* InGaZnO4 in the amorphous phase, Zn atom (bonded to 4 O; 2.63 Å from the defect) at interstitial H (charge -1; as H on metal; nearest metals In at 1.9 Å, Ga at 2.0 Å, Zn at 2.6 Å, Ga at 3.1 Å and Zn at 3.4 Å): r2SCAN (remark: not checked against measurements; a learned potential made the glass; usually not the lowest form at this charge; without the cell's charged background, about 0.2 eV higher per unit of positive charge; with the core hole its sign may differ) initial-state Zn 1s binding-energy shift (relative to its element's mean in the defect-free film) -0.26 eV, initial-state Zn 1s binding-energy shift (relative to the same atom without the defect) 0.06 eV
* amorphous SiO2 surface at a coverage of 4.1 OH per nm², C atom (in C8H11O2Si; bonded to 2 C and Si) of the adsorbed product of the step O-H* + SiPh(OMe)3 → O-SiPh(OMe)2* + MeOH, adsorbed at an areal density of 0.69/nm²: r2SCAN ΔSCF on r2SCAN+rVV10 geometries (remark: not checked against measurements; one small patch, and a learned potential made the glass; the surface is metastable, as it has a lower form; the product may have lower forms) core-level C 1s binding-energy shift (relative to C bonded to 2 C and Si in gaseous SiPh(OMe)3) -0.04 eV, initial-state part of the C 1s shift (relative to C bonded to 2 C and Si in gaseous SiPh(OMe)3) 0.59 eV, final-state (screening) part of the C 1s shift (relative to C bonded to 2 C and Si in gaseous SiPh(OMe)3) -0.63 eV